Task: estimate the DD-PBE0 result for F on O's site in amorphous In-Ga-Zn oxide (In:Ga:Zn = 3:1:2) (at an O site originally bonded to Zn at 1.93 Å, Zn at 1.94 Å, In at 2.05 Å) (remark: a learned potential made the glass; not checked against measurements; one site in one model).
Answer: reaction energy of filling the O vacancy (negative if favourable) (from ½F2, charge 0 when empty and +1 when filled, Fermi level at the conduction band minimum) -4.05 eV and reaction energy of filling the O vacancy (negative if favourable) (from ½F2, charge +2 when empty and +1 when filled, Fermi level at the conduction band minimum) -4.93 eV

Task: estimate the RPBE ΔSCF on r²SCAN+rVV10 geometries result for an F atom (bonded to C; one of 3 alike) of intact adsorbed CF3COOH on bare Mo(110) surface (coverage 0.89 per nm²) (remark: its lab check passed, but had no case like this).
Answer: core-level F 1s binding energy (from the Fermi level, calibrated to one measured line) 687.63 eV

Task: estimate the LAK on r²SCAN geometries result for a Ga atom (bonded to 4 O; 3.79 Å from the defect) at an O vacancy holding one H (charge -1; as H on metal; the missing O was bonded to 2 In, 1 Ga and 1 Zn; nearest metals Ga at 1.8 Å, Zn at 1.9 Å, In at 2.3 Å, In at 3.5 Å and In at 3.6 Å) in amorphous InGaZnO₄ quenched at 270 K/ps (remark: such values missed their lab check; a learned potential made the glass; metals trap two of the electrons, and in HSE06 such forms are almost never as stable as charge +1; includes a lasting rearrangement of the glass).
Answer: quadrupole coupling C_Q of ⁷¹Ga 16.0 MHz

Task: estimate the ωB97M-V//ωB97X-D3(BJ) result for the gas-phase reaction WClBr₄⁻ → WClBr₃⁻ + Br (remark: not checked against measurements; far from the other functionals).
Answer: dissociation energy at 0 K 3.12 eV

Q: What does rev-vdW-DF2//r²SCAN+rVV10 give for MoCl5 adsorbed on a full inhibitor layer of acetic acid (bound by AcOH → C2H3O2* + ½ H2; 5.6 per nm²), less one molecule per cell, on bare TiN(100) (1.78 nm² cell) (remark: not checked against measurements)?
A: The molecular adsorption energy (negative if bound) is -2.80 eV.

Q: What does ωB97M-V without VV10//ωB97X-D3(BJ) give for gaseous SnCl3(OCH2CF3) (name: trichloro(2,2,2-trifluoroethoxo)tin) (remark: not checked against measurements)?
A: The mean static electronic polarizability is 16.0 Å³.

Task: estimate the transition-state theory on rev-vdW-DF2//r²SCAN+rVV10 result for dimethylbis(methylcyclopentadienyl)hafnium adsorbed on a full inhibitor layer of bis(dimethylamino)dimethylsilane (bound by SiMe2(NMe2)2 + H* → SiC4H12N* + C2H7N; 1.7 per nm²), less one molecule per cell, on amorphous HfO2 with 6.7 OH per nm² (1.19 nm² cell, gas at 10 Pa) (remark: not checked against measurements; one patch of a glass that a learned potential made; with estimated vibrations).
Answer: log10 of the equilibrium fractional coverage by the intact molecule, ignoring reactions (250 °C) -4.3

Q: What does ωB97M-V//ωB97X-D3(BJ) give for the gas-phase bond fission of MoH₂Cl yielding MoHCl + H (remark: not checked against measurements)?
A: The bond dissociation energy at 0 K is 2.46 eV.

Q: What does rev-vdW-DF2 give for an antiparallel bilayer of HfS2 midway between AbC AcB and AbC BaC stacking (sites lettered from the bottom, anions in capitals, doped by two symmetric gates, carriers at 300 K, atoms held fixed) (remark: not checked against measurements)?
A: The electronic free energy relative to AbC AcB stacking with 3×10¹³ holes per cm² is 11.45 meV per unit cell, the electronic free energy relative to AbC AcB stacking with 1×10¹³ holes per cm² is 11.68 meV per unit cell, the electronic free energy relative to AbC AcB stacking with 0.3×10¹³ holes per cm² is 11.72 meV per unit cell, the electronic free energy relative to AbC AcB stacking with no carriers is 11.74 meV per unit cell, the electronic free energy relative to AbC AcB stacking with 0.3×10¹³ electrons per cm² is 11.76 meV per unit cell and the electronic free energy relative to AbC AcB stacking with 1×10¹³ electrons per cm² is 11.75 meV per unit cell.

Q: What does LAK on r²SCAN geometries give for an O atom (neighbours Ga at 1.93 Å (which has 4 O), In at 2.08 Å (5 O), In at 2.22 Å (6 O), In at 2.32 Å (6 O); 2.05 Å from the defect) at an O vacancy (charge +2; the missing O was bonded to 4 In; nearest metals In at 2.1 Å, In at 2.2 Å, In at 2.5 Å, In at 2.7 Å and Ga at 3.7 Å) in In-Ga-O in the amorphous phase (In:Ga at. ratio 1:1) (remark: such values missed their lab check; a learned potential made the glass; the sign means little, as η is near 1)?
A: The quadrupole coupling C_Q of ¹⁷O is 2.86 MHz and the field-gradient asymmetry η is 0.98.

Q: What does RPBE on r²SCAN+rVV10 geometries give for one V atom on free-standing monolayer 1T-PtSe2 with one Se vacancy in the upper face (remark: the same calculation in r2SCAN+rVV10 missed its lab check; a lower state that displaces an atom of the sheet isn't counted)?
A: The binding energy (at its deepest site, against the free atom, positive if bound) is 4.28 eV and the energy relative to an adatom on the pristine sheet (at its deepest site) is -1.80 eV.

Q: What does RPBE//rev-vdW-DF2 give for cyclo[CH(SiH₂)CHCHCHCH](ads) → C5H5(ads) + SiH₂(ads) over Co/Si-terminated CoSi (100) (remark: not checked against measurements)?
A: The reaction energy (each species adsorbed separately) is 0.26 eV.

Q: What does harmonic transition-state theory on RPBE//rev-vdW-DF2 give for detachment of the CCHCHCHCH ring from Rh(cyclo[CCHCHCHCH])(CO)₂* on Rh(211), with the ring and Rh(CO)₂ both remaining adsorbed (remark: the saddle has no imaginary mode on a rigid slab; the barrier may be too low, as DFT didn't follow the whole path)?
A: The log10 of the forward rate constant in s⁻¹ (200 °C) is 4.3, the log10 of the forward rate constant in s⁻¹ (300 °C) is 5.8, the log10 of the forward rate constant in s⁻¹ (400 °C) is 6.8 and the log10 of the backward rate constant in s⁻¹ (300 °C, per site at unit coverages) is 5.7.

Q: What does B3LYP-D4/C-PCM give for the second transition state in the aqueous cleavage of the Zr-N bond of Zr(OH)3-NH2 (a cluster model of the oxidised surface of a nitride of Zr) by HF (3 further explicit waters, etchant at 1 mol/L, a path on which the metal first binds the new group; at this point: Zr-N breaks)?
A: The Zr-N distance (bond to the leaving group) is 3.143 Å and the magnitude of the imaginary frequency is 86 cm-1.

Task: estimate the RPBE on r²SCAN+rVV10 geometries result for single Mn atom on free-standing monolayer 1H-MoSe₂ with one Se of the top layer substituted by O (remark: the same calculation in r2SCAN+rVV10 missed its lab check).
Answer: binding energy (at its deepest site, against the free atom, positive if bound) 0.68 eV, energy relative to the free atom (at the transition state for passing through) 1.22 eV, energy relative to an adatom on the pristine sheet (at its deepest site) -0.51 eV and energy relative to an adatom on the pristine sheet (at the transition state for passing through) 1.39 eV

Task: estimate the r2SCAN result for P solute at the fcc Cu Σ3 (111)[1-10] STGB (coherent twin) (substituting for Cu, 1.51 solute atoms per nm²) (remark: the solute's site lies off the boundary plane).
Answer: shortest P-Cu distance 2.52 Å, Bader charge of the P solute -0.58 e and expansion normal to the boundary, relative to the clean one 0.00 Å